[r²SCAN] Sr2Ag2NiO2Se2 (I4/mmm, tetragonal): density of states within about 0.2 eV of the Fermi energy = 0.183 states/eV per atom, spin polarization ratio near the Fermi energy = -73.19 %, largest on-site spin moment = 1.488 μ_B
[PBEsol] titanium vanadium germanide (TiVGe) (I4/mmm, tetragonal) (remark: without LO-TO splitting): highest Γ-point phonon frequency = 326 cm-1